| compound | symmetry | system | method | WF [eV] |
|---|---|---|---|---|
| rutile niobium dioxide | - | (001) facet, NbO2 termination above NbO2 | r²SCAN | 3.3 |
| Ti2CoPd | P4/mmm, No. 123 | (001) facet, Ti termination above Co | r²SCAN | 3.9 |
| PdU2S4 | Fdd2, No. 43 | (111) facet, a half layer of U termination above S | r²SCAN | 4.2 |
| Nb5Ni4P4 | I4/m | (100) surface, ending in P over Nb | r²SCAN | 4.3 |
| BaYMn2O5 | P4/mmm, No. 123 | (001) facet, BaO termination above Mn | r²SCAN | 1.7 |
| B19 VPt | - | (001) facet, Pt termination above V | r²SCAN | 4.8 |
| cubic dititanium carbide | - | (100) facet, Ti2C termination above Ti2C | r²SCAN | 3.8 |
| Na2YbCdSb2 | Pmc2_1, No. 26 | (011) facet, Na termination above Na and Sb | r²SCAN+rVV10 | 2.4 |
| BaMn3(PO4)3 | Imma, No. 74 | (011) facet, a half layer of MnO4 termination above 2 Mn | r²SCAN | 5.5 |
| PrPt | Cmcm, No. 63 | (110) facet, Pr termination above Pt | r²SCAN | 2.2 |
| Y3Au2 | P4/mbm | (100) surface, ending in Y over Au | r²SCAN | 3.1 |
| LaSn3S6 | P2_1/m, No. 11 | (10-1) facet, 2 S termination above Sn | r²SCAN+rVV10 | 5.0 |
| BaMgSi | P4/nmm, No. 129 | (101) facet, Ba termination above Mg | r²SCAN | 1.8 |
| PdCrO2 | R-3m | (0001) surface, ending in Pd over O | r²SCAN | 4.6 |
| D019 Ti3In | - | (0001) facet, Ti3In termination above Ti3In | r²SCAN | 4.3 |
| Ag2CuSnSe4 | I-4, No. 82 | (101) facet, Ag termination above Se | r²SCAN+rVV10 | 5.3 |
| La3C3Cl2 | P2_1/c, No. 14 | (010) facet, C termination above Cl | r²SCAN | 2.2 |
| La2Ir3Sb4 | Pnma, No. 62 | (001) facet, Sb (out of IrSb) termination above a half layer of La, Ir (out of IrSb), Sb, La, IrSb2, Ir, Ir, IrSb2, La, Sb, IrSb, 2 La, IrSb and Sb | r²SCAN | 4.1 |
| Fe5Ir | Cmmm, No. 65 | (110) facet, Fe termination above Fe, Fe and Ir | r²SCAN | 3.9 |
| NiV4S8 | C2/m, No. 12 | (20-1) facet, S termination above 2 S, S and 3 V | r²SCAN | 6.0 |
| Mg17GaAl11 | Cm | (110) surface, ending in 2 Mg over 2 Al | r²SCAN | 3.8 |
| CaGe2 | P63mc | (10-11) surface, ending in Ge over Ge and Ge | r²SCAN | 4.5 |
| Gd3Zn11 | Immm, No. 71 | (001) facet, Gd termination above 2 Zn | r²SCAN | 3.3 |
| VRh2Zn | Pmmm, No. 47 | (011) facet, VZn termination above 2 Rh | r²SCAN | 4.6 |